DFT results

Compound, Space group, Method, Result
RbYTe2, R-3m, DFT-HSE06, calculated band gap 2.0 eV
triclinic Sr₂ZnGe₃(PO₄)₆, "P1, No. 1", DFT-r2SCAN, modulus of rigidity (G) 49 GPa; Young's modulus E 120 GPa